Calculated properties

Formula; Symmetry; System; Theory; Remark; Diffusion activation energy at the equilibrium vacancy concentration under Nb-rich conditions [eV]; Diffusion activation energy at the equilibrium vacancy concentration under Al-rich conditions [eV]
tetragonal NbAl3; I4/mmm; vacancy-mediated migration of antimony, on Al's site, paired with a vacancy of Al, rich limits set by the pure elements or spontaneous vacancies, ignoring other compounds; PBEsol on r2SCAN geometries; "the same calculation in r2SCAN missed its lab check; diffusion in real samples may be far faster"; 2.02; 2.59